Crystal, Space group, Functional, Result
potassium lithium manganese bromide (KLiMnBr₆), "P312, #149", r2SCAN+U+rVV10, electron mass m* in the basal (ab) plane 6.7 m0; m_e* along c 4.2 m0
Rb4Y3UTe8, R-3m, r2SCAN+rVV10, effective mass of holes in the a–b plane 6.0 m0
FeRhSe2, P-4m2, HSE06, calculated energy band gap 0.00 eV
potassium americium fluoride (K₂AmF₆), "Immm, #71", r2SCAN, hole effective mass along [010] 43 m0
barium lead oxide (BaPbO₂), "P2₁/c, #14", r2SCAN, density of states effective mass for electrons 1.0 m0; CB effective density of states at 300 K 2.6e+19 cm^-3; energy of the next conduction band above the lowest one 0.50 eV; m_h* 0.77 m0; density of states effective mass of holes 1.8 m0; effective density of states in the valence band at 300 K 6e+19 cm^-3
Sc4Pt5Ag, P4/mmm, r2SCAN, shear modulus 54.5 GPa; Young modulus 146 GPa; lateral contraction ratio ν 0.34; crystal density 12.1 g/cm³; bulk modulus 155 GPa; universal anisotropy factor A_U 0.91
lanthanum iridium silver arsenide (La₂Ir₃AgAs₄), "P4̄m2, #115", r2SCAN, product of resistivity and electron mean free path along the least favourable axis 35.6 ×10⁻¹⁶ Ω m²
strontium calcium indium germanide (SrCa₂In₂Ge), "Cmcm, #63", r2SCAN, In 5s orbital occupancy per atom 1.4; normalized first moment of the occupied In 5s projected density of states about E_F -5.15 eV; In 5p orbital occupancy per atom 2.8; normalized first moment of the occupied In 5p projected density of states about E_F -1.53 eV; Ge 4s orbital occupancy per atom 1.6; normalized first moment of the occupied Ge 4s projected density of states about E_F -7.92 eV
NaHoP4O12, P21/c, r2SCAN, electric field gradient V_zz at Na 0.76 ×10²¹ V/m²; EFG asymmetry parameter η at the Na site 0.88; abs(C_Q) for Na 1.92 MHz; frequency of the uppermost Na NQR line 1.07 MHz
Zn(NH₃)₂Cl₂, "Ima2, #46", r2SCAN+rVV10, m_e* along c 0.41 m0; electron effective mass along [010] 0.41 m0; m_e*[100] 0.42 m0
calcium bismuth ruthenium oxide (CaBi₂RuO₆), "C2, #5", r2SCAN, energy offset ΔE to the next same-spin valence band 0.39 eV
strontium palladium chromium oxide (SrPdCr₂O₈), "P3̄, #147", r2SCAN, conduction-band effective mass 4.70 m0